First-principles data

Ca4SbAsO (I4mm) was studied in r²SCAN, where its isochoric specific heat at 298 K equals 0.432 J/(g K). Within r²SCAN, DyAlO3 (Pnma) is found to have an isochoric specific heat at 298 K of 0.380 J/(g K). Within r²SCAN, GeSiO4 (P3121) is found to have an isochoric specific heat at 298 K of 0.583 J/(g K). Rb2CaP2O6 (R-3m) was studied in r²SCAN, where its isochoric specific heat at 298 K equals 0.547 J/(g K). Mg2CoF6 (R3) was studied in r²SCAN+U, where its isochoric specific heat at 298 K equals 0.833 J/(g K). Within r²SCAN, BaSm2O4 (Pnma) is found to have an isochoric specific heat at 298 K of 0.300 J/(g K). Li3VO4·6H2O (R3) was studied in r²SCAN, where its isochoric specific heat at 298 K equals 1.31 J/(g K). Y2AgF7 (R-3m) was studied in r²SCAN, where its isochoric specific heat at 298 K equals 0.524 J/(g K). Within r²SCAN, ordered AgBSe1.5S0.5 (C2) is found to have an isochoric specific heat at 298 K of 0.336 J/(g K). Within r²SCAN+rVV10, C18H20CoN4O6 (P-1) is found to have an isochoric specific heat at 298 K of 1.02 J/(g K). CaSn2O5 (Cmcm) was studied in r²SCAN, where its isochoric specific heat at 298 K equals 0.429 J/(g K). Within r²SCAN+rVV10, KSmSe2 (R-3m) is found to have an isochoric specific heat at 298 K of 0.278 J/(g K). Within r²SCAN+U, CoCrF6 (P-1) is found to have an isochoric specific heat at 298 K of 0.720 J/(g K). Ba3Te4O11 (P-1) was studied in r²SCAN, where its isochoric specific heat at 298 K equals 0.334 J/(g K). MgV2O2F8 (C2/m) was studied in r²SCAN+rVV10, where its isochoric specific heat at 298 K equals 0.805 J/(g K). Within r²SCAN, Ba2Ti4O9F2 (C2/m) is found to have an isochoric specific heat at 298 K of 0.513 J/(g K).